First-principles data

Sc₂RuAu [Fm-3m, cubic] / DFT-r2SCAN / shear modulus G 33 GPa / Young modulus 90 GPa
Sc3Zr3C2S4 [P-6m2] / DFT-r2SCAN / shear modulus G 104 GPa / Young modulus 250 GPa
NaAlSi₂O₆ jadeite / DFT-PBE / shear modulus G 77 GPa / Young modulus 191 GPa [measured: shear modulus = 84 GPa (clinopyroxene)]
YRhGa [Pnma, orthorhombic] / DFT-PBE / shear modulus G 28.6 GPa / Young modulus 79 GPa
lithium scandium bromide [C2/m, monoclinic] / DFT-r2SCAN / shear modulus G 12 GPa / Young modulus 29 GPa
CrVTcO₆ [P4₂nm, tetragonal] / r²SCAN+U / shear modulus G 115 GPa / Young modulus 298 GPa
YMgTl [P6₃mc, hexagonal] / DFT-r2SCAN / shear modulus G 43 GPa / Young modulus 102 GPa
TiAsSe [P4/nmm, tetragonal] / r²SCAN+rVV10 / shear modulus G 43 GPa / Young modulus 114 GPa
double perovskite Ba₂YSbO₆ [Fm-3m, cubic] / DFT-r2SCAN / shear modulus G 86 GPa / Young modulus 216 GPa
Cu₃BrCl₂ [P3m1, trigonal] / r²SCAN+rVV10 / shear modulus G 9 GPa / Young modulus 25 GPa
CsAl₂F₇ [Cmcm, orthorhombic] / r²SCAN+rVV10 / shear modulus G 37 GPa / Young modulus 89 GPa
CuFeI3 [C2221] / r²SCAN+rVV10 / shear modulus G 11 GPa / Young modulus 27 GPa